Calculations on Ca on Hf's site next to a vacancy of O in monoclinic HfO2 (P21/c) with hybrid DFT (HSE06) (remark: the host may rearrange around Ca_Hf(0)) yield a pairing energy for neutral defects (> 0 is attractive) of 6.90 eV.

Calculations on an Al_Ga-C_O pair in beta-Ga₂O₃ with hybrid DFT (HSE06) (remark: Al_Ga–C_O(+2) has rearranged away from the named sites; the host may rearrange around Al_Ga–C_O(+2); the host may rearrange around C_O(+2)) yield a pairing energy for Al_Ga⁰ + C_O²⁺ → (Al_Ga–C_O)²⁺ (> 0 is attractive) of -0.16 eV.

Calculations on an Al_Hf-Sc_Hf pair in ordered Hf₀.₅Zr₀.₅O₂ (Pc, no. 7) (an ordered alloy) with hybrid DFT (HSE06) (remark: the host may rearrange around Al_Hf–Sc_Hf(0)) yield a pairing energy for neutral defects (> 0 is attractive) of 1.35 eV.

With PBE0, we obtain for a Sn_In-Fᵢ pair in ZnGaInO₄ (P2/m, no. 10) (an ordered alloy) (remark: Sn_In–F_i(+2) can rearrange into a lower defect; Sn_In–F_i can rearrange into a lower defect; F_i(+1) can rearrange into a lower defect; F_i can rearrange into a lower defect) a pairing energy for Sn_In⁺ + Fᵢ⁺ → (Sn_In–Fᵢ)²⁺ (> 0 is attractive) of -0.60 eV.